PBE0-D3(BJ)//ωB97X-D3(BJ) gives the gas-phase dissociative electron attachment e⁻ + LaH2(OH) → LaH2 + OH⁻ (remark: not checked against measurements) a thermodynamic threshold energy at 0 K of 3.68 eV.
r2SCAN-D4//ωB97X-D3(BJ) gives electron-impact ion-pair formation from gas-phase ClOF giving ClO⁺ and F⁻ (remark: not checked against measurements) a thermodynamic threshold energy at 0 K of 9.07 eV.